{"formula": "Lu2ZnS4 (lutetium zinc sulfide)", "sg": "#166", "case": "gap: HSE06, wavelength: 400, thickness: 500", "xc": "r²SCAN with independent particles and HSE06's gap, at long wavelengths", "n(0) (IPA)": 2.39, "Δn(ω→0) in the IPA": 0.008}
{"formula": "YSc2Se3", "sg": "P-3m1", "xc": "DFT (r2SCAN)", "logarithmic average phonon frequency ω_log in r2SCAN [meV]": 9.8, "London magnetic penetration depth of the defect-free crystal from r2SCAN [nm]": 52, "intrinsic coherence length ξ_0 from r²SCAN [nm]": 43, "relative spread of the superconducting gap Δ_k across the Fermi surface in r2SCAN [%]": 58, "electron–phonon coupling constant times mean square phonon energy in r2SCAN [meV²]": 185}
{"formula": "Ba2SrWO6", "sg": "P21/c", "case": "temperature: 300", "xc": "hybrid DFT (HSE06)", "κ_L along c at 300 K (HSE06, phonon BTE) [W m⁻¹ K⁻¹]": 0.98}
{"formula": "Cs-Ag compound Cs3Ag2", "sg": "#12", "case": "(11-4) surface plane", "xc": "DFT (PBEsol)", "work function Φ [eV]": 2.34}
{"formula": "SrSbSe2F", "sg": "#129", "xc": "vdW-DF-cx", "magnetic moment per atom [μB per atom]": 0.00}
{"formula": "BaPbV2O7 (barium lead vanadium oxide)", "sg": "#9", "xc": "r²SCAN+rVV10", "ΔE_f [eV per atom]": -2.64}
{"formula": "scandium(III) telluride", "sg": "#70", "case": "temperature: 600, bands: hse06, carriers: holes, doping: 19", "xc": "strained cells' stresses (r²SCAN)", "longitudinal elastic constant supplied to AMSET [GPa]": 74}
{"formula": "CaHgSe2", "sg": "R-3m", "xc": "hybrid DFT (HSE06)", "calculated min. direct gap [eV]": 1.70}
{"formula": "Re-Ru-Os compound Re14RuOs", "sg": "#156", "xc": "DFT (r2SCAN)", "shear modulus G [GPa]": 190, "E-modulus [GPa]": 489}
{"formula": "HgTa3O7F3", "sg": "#38", "xc": "a calculation of effective masses (r²SCAN on HSE06's structure, without spin-orbit coupling)", "remark": "or more", "effective hole mass m_h* along the direction of largest mass [m₀]": 50}
{"formula": "Sc2TiB5 (scandium titanium boride)", "sg": "#63", "case": "(151) surface plane", "xc": "DFT (r2SCAN)", "specific surface energy [J/m^2]": 2.50}
{"formula": "ZrFePo", "sg": "F-43m", "xc": "DFT (r2SCAN)", "bulk modulus [GPa]": 130}
{"formula": "Hf3CuBe2Ge3 (hafnium copper beryllium germanide)", "sg": "#189", "case": "(11-21) surface plane", "xc": "DFT (r2SCAN)", "specific surface energy [J/m^2]": 1.71}
{"formula": "Pb4Hf3TiO12 (lead hafnium titanium oxide)", "sg": "#146", "xc": "DFT (r2SCAN)", "optical dielectric constant calculated with r2SCAN": 5.77}
{"formula": "TlNi3ScHf3Te8", "sg": "#8", "xc": "DFT (r2SCAN)", "density [g cm⁻³]": 6.45, "energy relative to competing phases [meV per atom]": 46, "cohesion energy [eV per atom]": 4.43}
{"formula": "CdGa4ON4", "sg": "#160", "xc": "r²SCANh", "calculated energy band gap [eV]": 2.13}
{"formula": "Pd-Pb-Bi compound Pd2PbBi4", "sg": "#139", "xc": "optB86b-vdW", "ΔE_f [eV per atom]": -0.16}
{"formula": "Li4CuAgSb2 (lithium copper silver antimonide)", "sg": "#10", "xc": "r²SCAN+rVV10", "calculated energy band gap [eV]": 0.00}
{"formula": "MnVO4", "sg": "C2/m", "xc": "r²SCAN+U, with HSE06's ε∞", "frequency of the highest optical mode at the Γ point (LO–TO splitting included) [cm-1]": 1034, "maximum principal refractive index n_max": 2.36}
{"formula": "LaV2B6 (lanthanum vanadium boride)", "sg": "#71", "xc": "DFT (r2SCAN)", "density [g cm⁻³]": 5.63, "energy relative to competing phases [meV per atom]": 53, "cohesion energy [eV per atom]": 6.28, "density of states at the Fermi energy [per eV per atom]": 0.43}
{"formula": "Sr4SnTe5 (strontium tin telluride)", "sg": "#166", "xc": "r²SCAN+rVV10", "magnetic moment per atom [μB per atom]": 0.00}
{"formula": "Sc2AlN (scandium aluminum nitride)", "sg": "#194", "case": "spin-orbit: if heavy", "xc": "DFT (r2SCAN)", "ρ_el-ph (T = 300 K, lowest-resistivity direction) [μΩ·cm]": 26.65, "ratio of the largest to the smallest principal resistivity": 3.80, "ρ_ph(77 K) from Ziman's formula (r2SCAN, with any SOC correction) [μΩ·cm]": 5.51, "(1/ρ)(dρ/dT) of the phonon-limited resistivity at 300 K in r2SCAN with any SOC correction [% per K]": 0.375, "electron transport relaxation time τ_tr at 300 K (Drude model, r2SCAN, incl. any SOC correction) [fs]": 7.8, "plasma frequency (r2SCAN, with any SOC correction) [eV]": 4.22}
{"formula": "Na3MgBiSe (sodium magnesium bismuth selenide)", "sg": "#9", "xc": "r²SCAN+rVV10", "average volume per atom [Å^3/atom]": 27.7}
{"formula": "Ag-Zn-Ga compound Ag3Zn4Ga", "sg": "#187", "xc": "DFT (r2SCAN)", "degree of current spin polarization (negative when minority-spin dominated) [%]": 0.00, "smallest unscreened plasma frequency for any polarisation direction [eV]": 7.27, "free-carrier plasma frequency along the direction where it is highest [eV]": 7.92, "electron mean free path–resistivity product λρ_0 [10⁻¹⁶ Ω m²]": 11.2, "(ρλ)_min (best transport axis) [10⁻¹⁶ Ω m²]": 10.4, "ρλ along the worst axis [10⁻¹⁶ Ω m²]": 11.7}
{"formula": "LiInSiS4", "sg": "#74", "xc": "r²SCAN+rVV10", "magnetic moment per atom [μB per atom]": 0.00}
{"formula": "Na2ZnSn4Ge (sodium zinc tin germanide)", "sg": "#9", "xc": "hybrid DFT (HSE06)", "calculated energy band gap [eV]": 0.70}
{"formula": "LiAlGe2Si7As2", "sg": "#160", "xc": "DFT (r2SCAN)", "shear modulus G [GPa]": 38, "E-modulus [GPa]": 96}
{"formula": "Cd2ZnGaSi2As5Se", "sg": "#1", "xc": "HSEsol", "calculated min. direct gap [eV]": 1.79, "density [g cm⁻³]": 5.21}
{"formula": "ordered Cd0.75Zn0.25Te", "sg": "#215", "xc": "r²SCAN+rVV10", "magnetic moment per atom [μB per atom]": 0.00}
{"formula": "ScGaTeO6", "sg": "P42nm", "case": "temperature: 300", "xc": "hybrid DFT (HSE06)", "κ_L along c at 300 K (HSE06, phonon BTE) [W m⁻¹ K⁻¹]": 14.91}
{"formula": "Sm3O4F(0001) surface", "sg": "#166", "xc": "DFT (r2SCAN)", "specific surface energy [J/m^2]": 0.47}
{"formula": "MnPtO4 (manganese platinum oxide)", "sg": "#18", "xc": "r²SCAN+U", "calculated energy band gap [eV]": 0.82}